DFT results

Calculations on an added Al atom (bonded to 4 O at 1.76 to 1.89 Å; 1.6 Å into the orthorhombic Hf0.5Zr0.5O2 from the interface) at an O vacancy with 2 Al in place of Hf and Zr beside it (charge +2; 1.2 Å into the orthorhombic Hf0.5Zr0.5O2 from the interface) in a stack of (100)-oriented orthorhombic Hf$_{0.5}$Zr$_{0.5}$O$_{2}$ on amorphous SiO$_{2}$ with r2SCAN ΔSCF on HSE06 geometries (remark: atoms' shifts narrowly missed their lab check; one small model of the interface; the alloy is an ordered stand-in) yield a core-level Al 2p binding energy (from the valence band maximum of orthorhombic Hf0.5Zr0.5O2, calibrated to one measured line) of 73.05 eV.
Calculations on the reactant complex of the gas-phase protolysis InCl3 + (CH3)3CNH2 → In((CH3)3CNH)Cl2 + HCl (singlet) with r2SCAN-D4//ωB97X-D3(BJ) (remark: not checked against measurements) yield a H$_{rel}$ (298 K, separated reactants as zero) of -141.7 kJ/mol.